Calculated properties

transition-state theory on r²SCAN+rVV10 run on Ir/Ir(111), single adatom at an A-type step with alternating Ir and Cu edge atoms (remark: this method missed its lab check on barriers; the added element's arrangement is assumed) finished: rate per path of hopping on the terrace (25 °C) = 4900 s⁻¹, rate per path of hopping on the terrace (100 °C) = 290000 s⁻¹, rate per path of hopping on the terrace (250 °C) = 3e+07 s⁻¹, rate per path of hopping on the terrace (400 °C) = 3.9e+08 s⁻¹
transition-state theory on PBEsol with r²SCAN+rVV10's prefactor run on single Co adatom at a densely packed step edge of Cu(100) (remark: the same calculation in r2SCAN+rVV10 missed its lab check on barriers) finished: rate per path of hopping on the terrace (25 °C) = 0.48 s⁻¹, rate per path of hopping on the terrace (100 °C) = 190 s⁻¹, rate per path of hopping on the terrace (250 °C) = 170000 s⁻¹, rate per path of hopping on the terrace (400 °C) = 7.2e+06 s⁻¹
transition-state theory on r²SCAN+rVV10 with PBEsol's prefactor run on single W adatom at a square-microfacet (A-type) step on the Ru(0001) surface (remark: this method missed its lab check on barriers; the adatom is metastable, as it's lower once it enters or rearranges the surface; the slab's magnetism may be an artefact) finished: rate per path of hopping on the terrace (25 °C) = 58 s⁻¹, rate per path of hopping on the terrace (100 °C) = 7900 s⁻¹, rate per path of hopping on the terrace (250 °C) = 2.1e+06 s⁻¹, rate per path of hopping on the terrace (400 °C) = 4.7e+07 s⁻¹
transition-state theory on PBEsol run on Rh/Rh(111), single adatom at an A-type step with alternating Rh and Sn edge atoms (remark: the same calculation in r2SCAN+rVV10 missed its lab check on barriers; the added element's arrangement is assumed) finished: rate per path of hopping on the terrace (25 °C) = 1.1e+10 s⁻¹, rate per path of hopping on the terrace (100 °C) = 3e+10 s⁻¹
transition-state theory on r²SCAN+rVV10 with RPBE's prefactor run on single Cu adatom at a B step (with a triangular microfacet) of fcc Co(111) (remark: this method missed its lab check on barriers; only a scale, as the barrier is under 3 kT) finished: rate per path of hopping on the terrace (25 °C) = 1.5e+11 s⁻¹, rate per path of hopping on the terrace (100 °C) = 2.4e+11 s⁻¹, rate per path of hopping on the terrace (250 °C) = 4.2e+11 s⁻¹, rate per path of hopping on the terrace (400 °C) = 5.7e+11 s⁻¹
transition-state theory on RPBE with r²SCAN+rVV10's prefactor run on a single Ag adatom at a close-packed step of W(110) (remark: the same calculation in r2SCAN+rVV10 missed its lab check on barriers; only a scale, as the barrier is under 3 kT) finished: rate per path of hopping on the terrace (400 °C) = 7.2e+10 s⁻¹
transition-state theory on r²SCAN+rVV10 with PBEsol's prefactor run on single Mo adatom at a close-packed step on Mo(110) with 50% Ti in the edge row, at every other site (remark: this method missed its lab check on barriers; the adatom is metastable, as it's lower once it enters or rearranges the surface; the program warned about an electronic state; the slab's magnetism may be an artefact; the added element's arrangement is assumed) finished: rate per path of hopping on the terrace (25 °C) = 2.2 s⁻¹, rate per path of hopping on the terrace (100 °C) = 570 s⁻¹, rate per path of hopping on the terrace (250 °C) = 310000 s⁻¹, rate per path of hopping on the terrace (400 °C) = 1e+07 s⁻¹
transition-state theory on r²SCAN+rVV10 with PBEsol's prefactor run on a single Pt adatom at an A step (with a square microfacet) of Pt(111) (remark: this method missed its lab check on barriers; the slab's magnetism may be an artefact) finished: rate per path of hopping on the terrace (25 °C) = 7.7e+06 s⁻¹, rate per path of hopping on the terrace (100 °C) = 9.3e+07 s⁻¹, rate per path of hopping on the terrace (250 °C) = 1.6e+09 s⁻¹, rate per path of hopping on the terrace (400 °C) = 7.7e+09 s⁻¹